First-principles data

Within ωB97X-D3(BJ), the transition state of the gas-phase protolysis HfCl4 + (CH3)2NNH2 → Hf(CH3N(CH3)NH)Cl3 + HCl (singlet path) is found to have a Hf-Cl distance (breaking bond) of 3.12 Å, a Hf-Cl Mayer bond order (breaking bond) of 0.23, a H-N distance (breaking bond) of 1.75 Å, a H-N Mayer bond order (breaking bond) of 0.10, a Hf-N distance (forming bond) of 2.08 Å and a Hf-N Mayer bond order (forming bond) of 1.20. Within ωB97X-D3(BJ), an intermediate species in the gas-phase formation of Hf(SiHCl2)Cl3 from HfCl4 and SiHCl via insertion (singlet state, off-pathway, with both old and new bonds present) is found to have a Hf-Cl distance (bond that the reaction breaks) of 2.62 Å, a Hf-Cl Mayer bond order (bond that the reaction breaks) of 0.44, a Hf-Si distance (bond that the reaction forms) of 2.99 Å, a Hf-Si Mayer bond order (bond that the reaction forms) of 0.21, a Si-Cl distance (bond that the reaction forms) of 2.23 Å and a Si-Cl Mayer bond order (bond that the reaction forms) of 0.83.